{"formula": "CO₂(ads) → CO(ads) + O(ads) on RuAl(110) with mixed Al/Ru termination", "xc": "RPBE//rev-vdW-DF2", "remark": "the reactant is unbound in this method, so this means little", "activation barrier from the adsorbed reactant [eV]": 0.15}